Calculated properties

Calculations on interstitial O near the interface of GeO2 on Ge(001) (5.2 Å into the amorphous GeO2 from interface 1, bonded to 1 Ge + 1 O at charge 0, bonded to 2 Ge at charge -2) with TASK (remark: one site in one model; one charge is only metastable; the defect moves or rebonds away from this site; its depth differs with its charge; the same calculation in HSE06 missed its lab check) yield a thermodynamic transition level ε(0/-2) relative to the Ge valence band maximum of -0.08 eV. With TASK, we obtain for an O vacancy with added N near the interface of Al2O3 on Ge(001) (0.4 Å into the amorphous Al2O3 from interface 1, the upper (001) face of Ge against Al2O3) (remark: one site in one model; the same calculation in HSE06 missed its lab check) a thermodynamic transition level ε(0/-1) relative to the Ge valence band maximum of 0.01 eV.